{"compound": "breakdown of Al(CH3)F2 already adsorbed on Al/Ir-terminated IrAl(110) into AlF2* and CH3*", "method": "optB88-vdW//rev-vdW-DF2", "remark": "this method puts whole depositions too far uphill", "ΔE_rxn (species adsorbed separately) [eV]": 0.03}
{"compound": "H2(a) → 2 H(a) over W(110)", "method": "r2SCAN+rVV10//rev-vdW-DF2", "remark": "not checked against measurements", "ΔE_rxn (species adsorbed separately) [eV]": -1.21}
{"compound": "a-SiO2 (4.1 OH/nm²)", "system": "reaction O-H* + Ru(cymene)(chd) → O-Ru(cymene)(chd·H)* (Ru(cymene)(chd) = (1,3-cyclohexadiene)(p-cymene)ruthenium) at a full inhibitor layer of (dimethylamino)trimethylsilane (bound by SiMe3(NMe2) + H* → SiC3H9* + C2H7N; 2.8 per nm²), less one molecule per cell,, 1.45 nm² periodic slab model", "method": "r2SCAN+rVV10", "remark": "not checked against measurements; one patch of a glass that a learned potential made; the slab has a lower form", "reaction energy with the products still adsorbed, referenced to the separated reactants [eV]": -0.15}
{"compound": "fluorine-terminated m-HfO2(-111) with a F surface density of 18.3 nm⁻²", "system": "ligand transfer F* + GeCl4 → Cl* + GeFCl3, which hands Cl to a top Hf atom (originally bonded to 5 F and 3 O), in-plane supercell area: 1.31 nm2", "method": "RPBE//r2SCAN+rVV10", "remark": "not checked against measurements; other bonds change too; the product has a lower form; the starting site has a lower form; the surface is metastable, as it has a lower form", "energy change of reaction, separated reactants to products after desorption [eV]": 1.67, "desorption energy of the product molecule [eV]": -0.03}
{"compound": "2×1-reconstructed Si(001) with unrebonded SB steps, otherwise H-terminated", "system": "reaction SiH2Cl* + H* → SiH2* + HCl(g) (elimination from an adsorbed fragment; the group's Cl leaves with the other site's H) at two neighbouring atoms of a step's edge (Si-SiH2Cl and Si-H), 4.73 nm² simulation cell", "method": "RPBE//r2SCAN+rVV10", "remark": "not checked against measurements; the path's product lies well above the lowest", "ΔE_rxn (separated products) [eV]": 2.68, "surface reaction energy excluding product desorption [eV]": 2.51, "desorption energy E_des (gaseous product) [eV]": 0.16}
{"compound": "reaction Mo(CH3C(CH2)(CH3)N)* → Mo* + CH3C(CH2)(CH3)N* on Mo/Si-terminated tetragonal MoSi2(110)", "method": "r2SCAN+rVV10//rev-vdW-DF2", "remark": "this method puts whole depositions too far uphill", "ΔE_rxn (species adsorbed separately) [eV]": 0.18}
{"compound": "amorphous WO3 with 4.1 OH per nm² (a model of tungsten's native oxide)", "system": "reaction O-H* + Hf(NMe2)4 → O-Hf(NMe2)3* + HNMe2 (Hf(NMe2)4 = tetrakis(dimethylamido)hafnium) at a full inhibitor layer of acetic acid (bound by AcOH + OH* → C2H3O2* + H2O; 3.4 per nm²), less one molecule per cell,, 1.46 nm² cell", "method": "optB88-vdW//r2SCAN+rVV10", "remark": "not checked against measurements; its electronic state is in doubt; may be too low, as electrons probably enter the slab's coarsely sampled conduction band; one patch of a glass that a learned potential made", "ΔEr for non-interacting reactants going to non-interacting products [eV]": -1.54}
{"compound": "conversion of surface-bound Me-amd and NH3 into surface-bound HMe-amd and NH2 on ruthenium (0001)", "system": "HMe-amd: N,N'-dimethylacetamidine, Me-amd: N,N'-dimethylacetamidinate", "method": "RPBE//rev-vdW-DF2", "remark": "not checked against measurements", "ΔE_rxn (species adsorbed separately) [eV]": 0.41}
{"compound": "the reaction Al(acac)(CH3)2* → Al(CH3)2* + acac* on Al/Sc-terminated Al3Sc(111)", "system": "acac: acetylacetonate", "method": "optB88-vdW//rev-vdW-DF2", "remark": "this method puts whole depositions too far uphill", "ΔE_rxn (species adsorbed separately) [eV]": 0.12}
{"compound": "bare Co(0001) slab", "system": "reaction Ru(EtCp)2 → Ru(EtCp)* + EtCp* (Ru(EtCp)2 = bis(ethylcyclopentadienyl)ruthenium) at a full inhibitor layer of (dimethylamino)trimethylsilane (bound by SiMe3(NMe2) → SiC5H14N* + ½ H2; 2.0 per nm²), less one molecule per cell,, 1.47 nm² periodic slab model", "method": "rev-vdW-DF2//r2SCAN+rVV10", "remark": "not checked against measurements", "reaction energy with the products still adsorbed, referenced to the separated reactants [eV]": -1.55}
{"compound": "the reaction CH3C(O)O* → CH2C(O)O* + H* on Rh(211)", "method": "optB88-vdW//rev-vdW-DF2", "remark": "not checked against measurements", "ΔE_rxn (species adsorbed separately) [eV]": 0.35}
{"compound": "a-Si3N4 with an areal density of 4.3 per nm² for NH2 and 4.3 per nm² for NH", "system": "reaction [C6H5S]* + MoCl5 → Cl* + [C6H5S]MoCl4 at a full inhibitor layer of benzenethiol (bound by PhSH + NH2* → C6H5S* + NH3; 3.4 per nm²), less one molecule per cell,, 1.16 nm² periodic slab model", "method": "HSE06-D3(BJ)//r2SCAN+rVV10", "remark": "not checked against measurements; its edge-sharing tetrahedra may be unusually reactive; one patch of a glass that a learned potential made; the slab has a lower form", "ΔEr for non-interacting reactants going to non-interacting products [eV]": 0.10}
{"compound": "a-Al2O3 (7.2 OH/nm²)", "system": "reaction O-[C3H9Si]* + MoO2Cl2 → O-MoOCl2(O[C3H9Si])* at a full inhibitor layer of (dimethylamino)trimethylsilane (bound by SiMe3(NMe2) + H* → SiC3H9* + C2H7N; 2.7 per nm²), less one molecule per cell,, 1.11 nm² periodic slab model", "method": "r2SCAN+rVV10", "remark": "not checked against measurements; one patch of a glass that a learned potential made; the slab has a lower form", "reaction energy with the products still adsorbed, referenced to the separated reactants [eV]": -1.32}
{"compound": "CH3CH(CH3)O transfer from adsorbed AlH2(CH3CH(CH3)O) to the Al-terminated Al3Ti(110) surface (leaving adsorbed AlH2)", "method": "RPBE//rev-vdW-DF2", "remark": "this method puts whole depositions too far uphill", "ΔE_rxn (species adsorbed separately) [eV]": 0.42}
{"compound": "otherwise H-passivated Si(110) surface", "system": "reaction Br* + H* → HBr(g) (recombinative desorption) at two bonded surface atoms (Si-Br and Ge-H), 1.25 nm² simulation cell", "method": "HSE06-D3(BJ)//r2SCAN+rVV10 with a CCSD(T) cluster correction", "remark": "not checked against measurements", "ΔE_rxn (separated products) [eV]": 2.78, "surface reaction energy excluding product desorption [eV]": 2.46, "desorption energy E_des (gaseous product) [eV]": 0.32}
{"compound": "the reaction Si2H6* + Br* → SiH3SiH2* + HBr* on Si-terminated TaSi2(10-12)", "method": "optB88-vdW//rev-vdW-DF2", "remark": "not checked against measurements; an adsorbate has partly split", "ΔE_rxn (species adsorbed separately) [eV]": 1.21}
{"compound": "reaction Ir(MeCp)* → Ir* + (MeCp)* on Ir(211)", "method": "rev-vdW-DF2", "remark": "this method puts whole depositions too far uphill", "ΔE_rxn (species adsorbed separately) [eV]": -0.04}
{"compound": "elementary step SiHF2* + * → SiF2* + H* on CoSi2(111) with Si termination", "method": "rev-vdW-DF2", "remark": "not checked against measurements", "ΔE_rxn (species adsorbed separately) [eV]": -0.14}
{"compound": "reaction Ti(CH3CH(CH2)CH3)(N(CH3)2)2Cl* → Ti(N(CH3)2)2Cl* + CH3CH(CH2)CH3* on Al-terminated γ-TiAl(110)", "method": "r2SCAN+rVV10//rev-vdW-DF2", "remark": "this method puts whole depositions too far uphill; the slab's lower magnetic state isn't used", "ΔE_rxn (species adsorbed separately) [eV]": -0.21}
{"compound": "CH3C(CH2)CH3* → CH3C(CH)CH3* + H* on Cu(111)", "method": "rev-vdW-DF2", "remark": "not checked against measurements", "ΔE_rxn (species adsorbed separately) [eV]": 0.68}
{"compound": "the reaction Ni(acac)2* → Ni(CH3C(O)CC(CH3)O)(acac)* + H* on Al/Ni-terminated NiAl(110)", "system": "acac: acetylacetonate", "method": "optB88-vdW//rev-vdW-DF2", "remark": "this method puts whole depositions too far uphill", "ΔE_rxn (species adsorbed separately) [eV]": -0.75}
{"compound": "amorphous SiOCN with 11% H (modelled as Si40O40N18C10H14)", "system": "reaction Si-O + H2 → Si-H + H-O of one molecule with one Si-O bond, at one 1.68 Å bond picked for a low transition state, with the attacked Si bonded to 2 O, 1 N and 1 C, and the leaving O to 2 Si at an angle of 153° to the bond", "method": "rev-vdW-DF2 on r2SCAN+rVV10 geometries", "remark": "the same calculation in r2SCAN+rVV10 missed its lab check on reaction energies; the glass is a bond-switching model", "reaction energy relative to the gas-phase molecule and the pristine glass (negative = exothermic) [eV]": 0.69}
{"compound": "the reaction Mo((CH3)3CN)2(N(CH3)2)2* + O* → Mo((CH3)3CN)2(CH3NCH2)(N(CH3)2)* + OH* on Mo(321)", "method": "optB88-vdW//rev-vdW-DF2", "remark": "this method puts whole depositions too far uphill", "ΔE_rxn (species adsorbed separately) [eV]": -0.55}
{"compound": "clean TiN(100)", "system": "reaction nPrCOOH → C4H7O2* + H* (by O-H scission, with the H going to the surface's N; nPrCOOH = butanoic acid), 1.16 nm² periodic slab model", "method": "r2SCAN+rVV10", "remark": "not checked against measurements", "reaction energy with the products still adsorbed, referenced to the separated reactants [eV]": -1.93}